We ran rev-vdW-DF2 on B2Sc2Ta (space group C2/c) and found that its calculated band gap E_g is 0.00 eV.

When AgCuSc2Sr2Te6 (space group Amm2) is calculated with DFT-PBEsol, the E_mix (ref. SrScCuTe3 and SrScAgTe3, both Cmcm) is 0.424 meV/atom.

We ran PET-OMAD-S (machine-learned potential) on AgAuZr2 (space group P4mm) and found that its lowest optical-branch frequency at the BZ center (negative for an imaginary mode) is 108.8 cm-1.

We ran PET-OMAD-S (machine-learned potential) on CHf2In2Ti4 (space group I4/mmm) (remark: doubtful: it relaxed to a cell whose proportions differ from the given one's by over 8%) and found that its elastic constant C44 is 58.66 GPa, its ν_VRH is 0.311, its aggregate compressional wave velocity V_P is 4.705 km/s, its aggregate shear-wave velocity V_S is 2.464 km/s and its θ_D from the mean sound velocity is 318.3 K.

We ran DFT-r2SCAN on EuSn2Zn2 (space group P4/nmm) and found that its density of states within about 0.2 eV of the Fermi energy is 0.243 states/eV per atom, its spin polarisation in the vicinity of the Fermi level is 12.30 % and its maximum spin magnetic moment on a single atom is 6.955 μB.

When the (10-10) surface of Ti3W3Al2 (space group R32) (6.1 Å film) is calculated with DFT-r2SCAN, the density of states within about 0.2 eV of the Fermi energy is 0.829 states/eV per atom.

When Ni substituting for Al (site 2 of 3) in SrGa2Al6 (space group P4/mmm) (1 in 24) is calculated with DFT-r2SCAN (remark: doubtful), the density of states within about 0.4 eV of the Fermi energy is 0.379 states/eV per atom.

We ran BEEF-vdW on BaNiSi (space group Cmce) and found that its calculated band gap E_g is 0.00 eV.

When a neutral vacancy on the Hf sublattice (V_Hf) (site 2 of 2) in ordered Hf0.75Zr0.25Ru (space group Pmmm) (supercell of 32 atoms) is calculated with rev-vdW-DF2, the density of states within about 0.4 eV of the Fermi energy is 0.318 states/eV per atom.

When spinel Ga2MgO4 (space group Fd-3m) is calculated with RPA@r2SCAN, the ΔE_f is -2.44 eV/atom.

When PdSiW (space group Pnma) is calculated with SCAN+rVV10 (remark: doubtful: it relaxed to a cell whose proportions differ from the given one's by over 8%), the mean atomic volume is 14.2 Å^3/atom.

We ran DFT-PBEsol on a neutral interstitial B atom (B_i) in Al7NiTi4 (space group Immm) (supercell size: 36 atoms, reference: pure elements) and found that its formation enthalpy is 0.40 eV.

We ran rVV10 on a neutral Se-on-Sn antisite defect (Se_Sn) (site 1 of 3) in SSe7Sn3Zr (space group P1) (supercell size: 24 atoms, reference: pure elements) and found that its formation enthalpy is 1.45 eV.

When a neutral vacancy on the Se sublattice (v_Se) (next to 2 Ti and 1 V) in a sheet of HfSe6TiV (supercell of 27 atoms) is calculated with DFT-HSE06, the spin polarisation in the vicinity of the Fermi level is 68.54 %, the total magnetic moment per cell is 5 μB and the maximum spin magnetic moment on a single atom is 1.807 μB.

We ran sX-LDA on AcSe2Tl(11-20) surface (space group R-3m) (6.8 Å thick layer) (remark: doubtful: it includes the strain energy of another functional's geometry) and found that its E_surf is 0.75 J/m2.

When Na substituting for Ga in B2 CoGa (space group Pm-3m) (1 in 16) is calculated with DFT-r2SCAN, the a is 2.853 Å, the average distance from the dopant site to its 8 nearest neighbors is 2.558 Å and the volumetric strain based on volume per atom is 1.013 %.

When a nanosheet of Ga5InSe5Te is calculated with r2SCAN+rVV10 (remark: doubtful), the electron affinity is 3.72 eV.

We ran optB88-vdW on InV2(110) surface (space group I4/mmm) (8.9 Å thick layer) (remark: doubtful: it includes the strain energy of another functional's geometry) and found that its E_surf is 1.83 J/m2.

We ran DFT (LDA) on an Ag dopant on an Au site (Ag_Au) (3-fold site) in Au4Si4Y3 (space group Immm) (25% Ag-doped) and found that its density of states within about 0.4 eV of the Fermi energy is 0.401 states/eV per atom.

When Mn3Co (space group P63/mmc) is calculated with DFT-HSE06, the calculated band gap E_g is 0.00 eV.

When a neutral vacancy on the P sublattice (V_P) (site 4 of 4) in Al2BInP4 (space group Pm) (supercell size: 32 atoms, reference: pure elements) is calculated with PET-OMat-S (machine-learned potential), the formation enthalpy is 1.63 eV.

We ran PET-OMat-S (machine-learned potential) on a neutral Ga-on-In antisite in InGa3Sb4 (space group P3m1) (32-atom cell, from the pure elements) and found that its formation enthalpy is -0.16 eV.

We ran DFT-PBEsol on Cl5Cs2FIr(100) surface (space group I4mm) (3.6 Å thick layer) and found that its density of states within about 0.2 eV of the Fermi energy is 0.851 states/eV per atom, its spin polarisation in the vicinity of the Fermi level is -90.00 % and its maximum spin magnetic moment on a single atom is 0.487 μB.

When AlInTe3(100) surface (space group P21/c) (12.4 Å thick layer) is calculated with DFT (LDA), the calculated band gap E_g is 0.88 eV.

We ran AM05 on a neutral vacancy on the Al sublattice (V_Al) (10-fold site) in Al5Pd (space group I4/mcm) (Al-rich limit, 48-atom supercell) (remark: doubtful: it includes the strain energy of another functional's geometry) and found that its formation enthalpy is 0.88 eV.

When Cl6Cs2NaTi(110) surface (space group Fm-3m) (14.6 Å thick layer) is calculated with DFT-r2SCAN, the average nearest-neighbor distance ⟨d_NN⟩ is 2.687 Å, the vertical distance between the film's topmost and bottommost nuclei is 14.40 Å and the minimum distance between any two atoms is 2.337 Å.

When Zn substituting for Si (4-fold site) in Mo2CoNiSi2 (space group R3m) (1 in 8) is calculated with r2SCAN+rVV10+SOC (remark: doubtful: it includes the strain energy of another functional's geometry), the ΔE_sub is 0.58 eV.

When a nanosheet of F2OPt (space group Pca21) (1 layer thick) is calculated with rVV10, the electron affinity is 8.50 eV.

We ran DFT-r2SCAN on a Na dopant on a Ti site (Na_Ti) in AgTi2 (space group I4/mmm) (1 in every 18 substituted) and found that its a is 2.935 Å, its cell length c is 12.04 Å, its average distance from the dopant site to its 12 nearest neighbors is 2.931 Å and its volumetric strain based on volume per atom is 1.135 %.

We ran DFT-HSE06 on Al2AsGa4Sb5 (space group C2) and found that its calculated band gap E_g is 1.13 eV.

We ran DFT-r2SCAN on a neutral H interstitial in Sr6AgIn (space group C2/m) (32-atom cell, from the pure elements) and found that its formation enthalpy is -0.77 eV.

When majindeite (Mg2Mo3O8) is calculated with DFT-PBEsol (remark: doubtful: a label or description may not fit the structure that was computed), the density of states within about 0.4 eV of the Fermi energy is 0.076 states/eV per atom.